Calculated properties

compound	system	theory	remark	isotropic component of the ¹⁷⁷Hf hyperfine tensor [MHz]	b(¹⁷⁷Hf) in A∥ = a + 2b [MHz]
monoclinic hafnia	Ta_i center, charge +2, spin 1/2, about C1 symmetry, nucleus: Hf with 7 O at 2.11 to 2.24 Å and 1 Ta at 2.76 Å, 2.76 Å from the atom with the most spin	r²SCAN on HSE06 geometries	hardly checked against measurements for such a metal; the isotropic part lacks core polarization	45.8	9.11